First-principles data

Calculations on the reaction H2* + Cl* → HCl* + H* on Si-terminated IrSi(011) (axes b < a < c) with rev-vdW-DF2 (remark: not checked against measurements) yield a reaction energy (each species adsorbed separately) of 0.73 eV.
With rev-vdW-DF2, we obtain for the dissociation of adsorbed SiIN(C(CH₃)(NCH(CH₃)₂))(CH(CH₃)₂) into adsorbed iPr-amd and adsorbed SiI on Co/Si-terminated CoSi(100) (iPr-amd: N,N'-diisopropylacetamidinate) (remark: not checked against measurements) a reaction energy (each species adsorbed separately) of -0.50 eV.
Calculations on the reaction SiF2* → SiF* + F* on Si-terminated TaSi2(10-12) with optB88-vdW//rev-vdW-DF2 (remark: not checked against measurements) yield a reaction energy (each species adsorbed separately) of -0.07 eV.
With rev-vdW-DF2//r2SCAN+rVV10, we obtain for the reaction [C4H10N]H* + RuO4 → [C4H10N]ORuO2(OH)* at a full inhibitor layer of butylamine (bound by BuNH2 → C4H11N*; 1.7 per nm²) on amorphous Si₃N₄ with 4.3×10¹⁴ cm⁻² NH₂ and 4.3×10¹⁴ cm⁻² NH (1.16 nm² cell) (remark: not checked against measurements; its edge-sharing tetrahedra may be unusually reactive; one patch of a glass that a learned potential made; the slab has a lower form) a reaction energy (from the separated reactants to the adsorbed products) of -1.82 eV.
Calculations on the reaction H2 → H* + H* (on the surface's metal atoms) on bare tetragonal W2N(001), of the β-Mo2N type (1.46 nm² cell) with RPBE//r2SCAN+rVV10 (remark: not checked against measurements; its electronic state is in doubt; the slab has a lower form) yield a reaction energy (from the separated reactants to the adsorbed products, with the surface annealed) of -0.93 eV.
Calculations on the reaction Ru(Me-amd)2(CO)2* → Ru(CH3NC(CH3)NCH2)(Me-amd)(CO)2* + H* on Ru/Si-terminated CsCl-type RuSi(110) (Me-amd: N,N'-dimethylacetamidinate) with rev-vdW-DF2 (remark: this method puts whole depositions too far uphill) yield a reaction energy (each species adsorbed separately) of -1.76 eV.
Calculations on the reaction SiMe3Cl → C3H8ClSi* + H* (by C-H scission; SiMe3Cl = chlorotrimethylsilane) on bare Ru(0001) (1.01 nm² cell) with RPBE//r2SCAN+rVV10 (remark: not checked against measurements) yield a reaction energy (from the separated reactants to the adsorbed products, with the surface annealed) of 0.33 eV.
With rev-vdW-DF2//r2SCAN+rVV10, we obtain for the reaction HfI4 → HfI3* + I* at a full inhibitor layer of acetylacetone (enol) (bound by Hacac → C5H7O2* + ½ H2; 2.7 per nm²) on clean (111) surface of copper (1.48 nm² cell) (remark: not checked against measurements; the inhibitors move aside, over an unknown barrier) a reaction energy (from the separated reactants to the adsorbed products) of -2.76 eV.